DFT results

r²SCAN+D3(BJ) gives Sn2HfS6 (P-3m1) (-1% biaxial strain in the (0001) plane) a mh* (harmonic average over directions) of 0.406 m₀, an E(ε) − E(0) of 2.605 meV/atom and an average in-plane stress (tensile positive) of -1.786 GPa.

PBE gives columbite-type SnO₂ (remark: doubtful) a mh* (harmonic average over directions) of 2.157 m₀.

PBEsol gives Al₅B₂P₇ (Imm2) (-1.5% biaxial strain in the (001) plane) a mh* (harmonic average over directions) of 0.415 m₀, an E(ε) − E(0) of 4.303 meV/atom and an average in-plane stress (tensile positive) of -2.626 GPa.

PBEsol predicts that Hf2TiSiO8 (I-4m2) has a mh* (harmonic average over directions) of 5.411 m₀.

PBE+D3(BJ) predicts that ordered W₀.₇₅Mo₀.₂₅Se₁.₅Te₀.₅ (Pmm2) (+3.6% shear strain between [010] and [001]) has a mh* (harmonic average over directions) of 0.976 m₀, an E(ε) − E(0) of 1.983 meV/atom and a tangential stress of 0.799 GPa.

PBE predicts that ordered Ge₀.₅Si₀.₅O₂ (Pmn2₁) has a mh* (harmonic average over directions) of 1.328 m₀.

PBE gives a two-dimensional structure of GeSe (+1.5% biaxial strain in its plane) a mh* (harmonic average over directions) of 0.273 m₀, an E(ε) − E(0) of 2.350 meV/atom and a mean normal membrane stress (tension positive) of 0.719 N/m.

PBEsol predicts that AlGaInN₃ (Cm) (remark: doubtful) has a mh* (harmonic average over directions) of 0.421 m₀.

PBEsol gives rutile-type ZrO2 (P42/mnm) a mh* (harmonic average over directions) of 1.943 m₀.

PBEsol gives WGePbO6 (P2) a mh* (harmonic average over directions) of 2.906 m₀.

PBEsol gives Cu₃SbS₃ (R3c) a mh* (harmonic average over directions) of 0.718 m₀.

LDA (VWN) gives NbBiLi₂O₆ (R3̄) (+1% biaxial strain in the (0001) plane) a mh* (harmonic average over directions) of 2.088 m₀.

PBEsol predicts that ordered Ga₀.₆Al₀.₄P₀.₈As₀.₂ (Cm) (+3% uniaxial strain along [001], other dimensions held) has a mh* (harmonic average over directions) of 0.240 m₀, an E(ε) − E(0) of 8.981 meV/atom and a stress along the uniaxial loading direction (positive for tension) of 4.665 GPa.

PBEsol gives HgZn3S2Se2 (Amm2) (+2% biaxial strain in the (010) plane, other dimensions held) a mh* (harmonic average over directions) of 0.170 m₀, an E(ε) − E(0) of 6.995 meV/atom and an average in-plane stress (tensile positive) of 2.793 GPa.

r2SCAN predicts that Ti₂HfSiO₈ (Pmmm) (at 2.5 GPa) has a mh* (harmonic average over directions) of 2.238 m₀.

PBE gives ordered Hf₀.₇₅Zr₀.₂₅O₂ (I4̄2m) (+2% biaxial strain in the (001) plane) (remark: doubtful) a mh* (harmonic average over directions) of 1.422 m₀.

PBE gives a two-dimensional structure of ordered WSe₁.₅Te₀.₅ (+1.6% biaxial strain in its plane) a mh* (harmonic average over directions) of 0.432 m₀, an E(ε) − E(0) of 6.292 meV/atom and a mean normal membrane stress (tension positive) of 1.968 N/m.

PBEsol predicts that ordered SrHf₀.₅Ti₀.₅O₃ (P4/mmm) (remark: doubtful) has a mh* (harmonic average over directions) of 1.335 m₀.

PBE gives cubic double perovskite AlSr₂SbO₆ (+0.75% uniaxial strain along [110]) (remark: doubtful) a mh* (harmonic average over directions) of 0.955 m₀.

PBE gives ordered Hg₀.₂₅Mg₀.₇₅S (Pm) (at 4.5 GPa) a mh* (harmonic average over directions) of 0.566 m₀.

PBE+D3(BJ) gives cubic CsPbF3 (Pm-3m) (at 2 GPa) a mh* (harmonic average over directions) of 0.325 m₀.

PBEsol gives orthorhombic ZnGeN₂ (+1.5% biaxial strain in the (001) plane) a mh* (harmonic average over directions) of 0.416 m₀, an E(ε) − E(0) of 5.674 meV/atom and an average in-plane stress (tensile positive) of 5.645 GPa.

LDA predicts that TiPb₉O₁₁ (P4) (-1.5% biaxial strain in the (001) plane) has a mh* (harmonic average over directions) of 1.602 m₀.

PBE gives MoWS2Se2 (P-6m2) a mh* (harmonic average over directions) of 0.755 m₀.